compound & space group & functional & result \\
\hline
GeSi2Te6 & C2/c, monoclinic & hybrid DFT (HSE06) & computed smallest valence-to-conduction band separation at the same k-point 1.20 eV \\
ordered Mg0.5Zn0.5SiP2 & I-4, tetragonal & r2SCANh & computed smallest valence-to-conduction band separation at the same k-point 2.07 eV; calculated density 2.82 g/cm^3; energy above the lowest-energy combination of other phases 16 meV/atom \\
KSrNb2O6F & Imma, orthorhombic & DFT (r2SCAN) & computed smallest valence-to-conduction band separation at the same k-point 3.68 eV \\
Cu2GeTe2Se & Cc, monoclinic & hybrid DFT (HSE06) & computed smallest valence-to-conduction band separation at the same k-point 0.27 eV \\